Calculated properties

PBEsol gives MgSiSb2 (I-42d) (remark: doubtful) a one-third of the trace of the high-frequency dielectric tensor of 13.33 and a mean long-wavelength refractive index of 3.651.

PBEsol predicts that trigonal ordered Mg0.5Cd0.5S0.5Se0.5 (No. 156) (remark: doubtful) has a one-third of the trace of the high-frequency dielectric tensor of 5.683 and a mean long-wavelength refractive index of 2.384.

LDA gives trigonal ordered In0.5Al0.5N (No. 156) (+1.5% strain along [0001], no Poisson relaxation) (remark: doubtful) a one-third of the trace of the high-frequency dielectric tensor of 6.505.

PBE predicts that trigonal InScNP (No. 156) (under biaxial strain of +0.75% in the (0001) plane) (remark: doubtful) has a one-third of the trace of the high-frequency dielectric tensor of 8.964.

PBE predicts that CuAu-ordered GaAs0.5P0.5 (No. 115) (fixed Al2AsP cell) (remark: doubtful) has a one-third of the trace of the high-frequency dielectric tensor of 12.83 and a mean long-wavelength refractive index of 3.582.

PBEsol gives GaAl2As3 (P3m1) (+1.6% uniaxial strain along [1-100]) (remark: doubtful) a one-third of the trace of the high-frequency dielectric tensor of 11.15 and a mean long-wavelength refractive index of 3.339.

r²SCAN gives trigonal InGa5P5As (No. 156) (+2% [0001] uniaxial strain) (remark: doubtful) a one-third of the trace of the high-frequency dielectric tensor of 10.27.

PBE predicts that orthorhombic K2Na2GeSe4 (No. 70) has a one-third of the trace of the high-frequency dielectric tensor of 4.462 and a mean long-wavelength refractive index of 2.112.

PBE predicts that trigonal CdAs2O6 (No. 162) has a one-third of the trace of the high-frequency dielectric tensor of 4.149, a mean long-wavelength refractive index of 2.037 and a double refraction (ne − no) of -0.162.

PBE predicts that hexagonal RbSr2AsI2 (No. 187) (remark: doubtful) has a one-third of the trace of the high-frequency dielectric tensor of 5.149 and a mean long-wavelength refractive index of 2.269.

PBEsol gives GaAl2Sb3 (Imm2) (remark: doubtful) a one-third of the trace of the high-frequency dielectric tensor of 13.99.

PBE predicts that rhombohedral ZnSiN2 (No. 160) (under biaxial strain of -3% in the (0001) plane) (remark: doubtful) has a one-third of the trace of the high-frequency dielectric tensor of 5.908.

PBEsol predicts that GeTiO4 (Cmmm) (remark: doubtful) has a one-third of the trace of the high-frequency dielectric tensor of 5.975 and a mean long-wavelength refractive index of 2.444.

PBEsol predicts that trigonal Mg3PSb (No. 156) (at a pressure of 2 GPa) (remark: doubtful) has a one-third of the trace of the high-frequency dielectric tensor of 11.98 and a mean long-wavelength refractive index of 3.461.

PBEsol gives trigonal Tl2MoO6 (No. 162) (remark: doubtful) a one-third of the trace of the high-frequency dielectric tensor of 9.773 and a mean long-wavelength refractive index of 3.126.

PBEsol predicts that rhombohedral BaTiO3 has a one-third of the trace of the high-frequency dielectric tensor of 6.218, a mean long-wavelength refractive index of 2.494 and a double refraction (ne − no) of -0.062. Experiment gives BaTiO3 (P4mm) an electronic permittivity of 5.4 and a size of the birefringence of 0.07 (single crystal). Experiment gives BaTiO3 (perovskite) a refractive index of 2.4 (optical).